Computed values

crystal & symmetry & system & functional & remark & result \\
\hline
polar orthorhombic (Pca21) ZrO2 with Y on 6.25% of the cation sites and compensating vacancies on 1.56% of the O sites & - & lattice-matched to the polar phase's (001) plane under -2% biaxial strain, own minimum-energy orientation, cation disorder from a single Zr30Y2O63 SQS & PBEsol & not checked against measurements & shortest pseudocubic lattice parameter 4.964 Å; intermediate edge length of the pseudocubic cell 5.160 Å; longest cell edge in the pseudocubic setting 5.290 Å \\
ferroelectric LiTaO3 & - & Al substituting for Ta & r2SCAN & - & number of singly occupied orbitals in the +3 charge state 1; number of singly occupied orbitals in the +2 charge state 0.0; number of singly occupied orbitals in the +1 charge state 1; number of singly occupied orbitals in the 0 charge state 0.0; number of singly occupied orbitals in the -1 charge state 1; number of singly occupied orbitals in the -2 charge state 0.0 \\
theta-Al2O3 & #12 & interstitial Mg diffusion, path: the lowest for long-range travel along one line, charge +2 & PBEsol & a rival form or path lies close; not checked against measurements & pressure derivative of the migration barrier, dE_m/dP 1.7 Å³; rate of change of the diffusion barrier with equibiaxial tensile strain in the (001) plane -72 meV/%; strain sensitivity of the diffusion (migration) barrier, ∂Em/∂ε, uniaxial stress along [100], tension positive -13 meV/% \\
the reaction Ru(tmm)(CO)3* → Ru(CO)3* + tmm* on Ru(10-15) & - & tmm: trimethylenemethane & harmonic transition-state theory on r2SCAN+rVV10//rev-vdW-DF2 & the same calculation in rev-vdW-DF2 missed its lab check on barriers; an earlier saddle may be higher; it probably has a faster way to split; no saddle was found on the path & log10 of the forward rate constant in s⁻¹ at 200 °C 12.2; log10 of the forward rate constant in s⁻¹ at 300 °C 12.6; log10 of the forward rate constant in s⁻¹ at 400 °C 12.9; log10 kb (s⁻¹ per site, unit coverages) at 300 °C 4.3; common logarithm of the reaction probability per molecule striking the surface from the gas at 300 °C 0.0 \\
monoclinic ZrO2 & #14 & Cl substituting for O next to H in an interstitial position, charge 0, on the O site with 3 Zr at 2.05 to 2.16 Å, atom: O with 4 Zr at 2.05 to 2.29 Å, 4.2 Å from the defect & HSE06 ΔSCF on r2SCAN geometries & such values missed their lab check & O 1s core-level shift relative to the same site in the perfect crystal 0.32 eV; ΔEB(O 1s) relative to the perfect-crystal O site average 0.57 eV \\
NH2/NH-terminated amorphous Si3N4 (4.3 NH2/nm², 4.3 NH/nm²) & - & reaction Mo(CO)6 → Mo(CO)5* + CO at a full inhibitor layer of trichloro(propyl)silane (bound by Si(nPr)Cl3 + H* → SiC3H7Cl2* + HCl; 2.6 per nm²), less one molecule per cell,, cell footprint 1.16 nm², gas pressure set to 10 Pa & transition-state theory on optB88-vdW//r2SCAN+rVV10 & not checked against measurements; its edge-sharing tetrahedra may be unusually reactive; one patch of a glass that a learned potential made; the slab has a lower form; with estimated vibrations & activation energy of the reaction from the adsorbed state, from the local Arrhenius slope at 250 °C 1.87 eV; decadic logarithm of the rate coefficient in s⁻¹ for reaction out of the adsorbed state at 250 °C -5.7; log kb (base 10, backward reaction, s⁻¹) at 250 °C 6.6; log10 of the reaction probability per impingement at T = 250 °C -16.8 \\
gas-phase negative ion formation via e⁻ + SbHBr2 → SbHBr + Br⁻ & - & - & CCSD(T)//ωB97X-D3(BJ) & not checked against measurements & 0 K thermochemical threshold energy -0.58 eV \\
SiO2 & - & recoiling O atom, α-quartz structure, bonded to 2 Si, 180-atom cell at 0 K, kicked along [-0.78 1 -0.22 -0.16], 89° from pointing at a bonded neighbour, on a line that passes 0.8 Å from the O atom 3.5 Å ahead, one trajectory after a recoil of 13.1 eV & RPBE on r2SCAN geometries & not checked against measurements & stored energy E_stored of the displacement damage after structural relaxation 7.50 eV \\
the reaction CNH* → CN* + H* on Al/Sc-terminated Al3Sc(111) & - & - & RPBE//rev-vdW-DF2 & - & Ea from the adsorbed reactant 0.68 eV \\
bare Co(0001) & - & C atom (bonded to 3 H and Si; one of 2 alike) of intact adsorbed SiMe2(NMe2)2, coverage 1.19 per nm² & RPBE ΔSCF on r2SCAN+rVV10 geometries & not checked against measurements; the hole is probably overscreened in this small cell & work-function-corrected C 1s BE shift (adsorbate-free surface Φ added) relative to C bonded to 3 H and Si in gas-phase Me2Si(NMe2)2 -0.10 eV \\
diamond-cubic Ge & - & substitutional Ni, total spin moment of 2 μB in the 0 charge state and 1 μB in the -1 charge state & HSE06 & the spin is unsure; the carrier changes its orbital on the way; from an extrapolated curve; such barriers missed their lab check, and real ones can be far lower & non-radiative electron-capture barrier by Marcus theory, starting from charge state 0 0.53 eV; ΔEb for hole capture, q = -1 (classical, from potential energy curves along the configuration coordinate) 0.00 eV; activation barrier for capture of a hole at charge -1, Marcus model 0.00 eV \\
CH3CO on Mo(111) & - & - & rev-vdW-DF2 & this method missed its lab check & formation energy relative to CH4(g), H2O(g) and H2(g) 1.12 eV \\
Cu & #225 & N trapped at a vacancy, N coordinated by 5 Cu & RPBE on rescaled r2SCAN geometries & not checked against measurements & interstitial N–vacancy binding energy without zero-point correction (positive = attractive) 0.30 eV; vacancy trap binding energy for the nitrogen interstitial (attraction positive, r2SCAN ZPVE included) 0.30 eV \\
Si dangling bond (backed by two Si and one O) with added OH near the interface of HfO2/SiO2 on Si(001) & - & d = 0.6 Å into Si, interface 1: upper Si(001)/SiO2 & r2SCAN & one site in one model; the site was built around H, so may be tight; a lower structure may be missing; not checked against measurements & OH binding energy (positive = bound) vs. the free radical, charge state 0 before and after 4.95 eV; binding energy (positive if bound) relative to a free OH radical (Fermi level at the VBM of Si) 4.84 eV; binding energy (positive if bound) relative to a free OH radical (Fermi level at mid-gap of Si) 4.95 eV; binding energy (positive if bound) relative to a free OH radical (Fermi level at the CBM of Si) 4.95 eV \\
Ru adatom on Pd(111) & - & - & transition-state theory on PBEsol & the same calculation in r2SCAN+rVV10 missed its lab check on barriers; only a scale, as the barrier is under 3 kT & surface-diffusion hop rate per path, lowest-barrier direction, 250 °C 2.8e+11 s⁻¹; surface-diffusion hop rate per path, lowest-barrier direction, 400 °C 4.5e+11 s⁻¹ \\
cyclo-CH2CH2CH2CH2CH/CoAl(110) (Al/Co termination) & - & - & rev-vdW-DF2 & - & minimum bond length from adsorbed-species carbon to surface cobalt 2.14 Å; minimum bond length from adsorbed-species carbon to surface aluminum 2.36 Å; minimum bond length from adsorbed-species hydrogen to surface cobalt 1.64 Å; length of the longest C-H bond within the adsorbed species 1.23 Å; longest C-C bond length in the adsorbate 1.56 Å \\